| crystal | system | theory | remark | ¹⁷O quadrupole coupling C_Q (eQV_zz/h) [MHz] |
|---|---|---|---|---|
| a-InGaZnO4 | O atom (bonded to 2 Ga and 1 Zn; 3.38 Å from the defect) at interstitial H (charge +1; as a hydroxyl; nearest metals Ga at 2.4 Å, In at 2.6 Å, Ga at 2.8 Å, Ga at 2.9 Å and Zn at 3.0 Å) | HSE06 on r2SCAN geometries | such values missed their lab check; a learned potential made the glass; includes a lasting rearrangement of the glass | 5.96 |